Calculated properties

Q: What does DFT (r2SCAN) give for BaScO(BO3) (space group P-6)?
A: The magnetization M is 0.00 μB/atom.

Task: estimate the DFT (r2SCAN) result for Zr$_{5}$Ir$_{3}$B (space group P6$_{3}$/mcm, No. 193).
Answer: magnetization M 0.00 μB/atom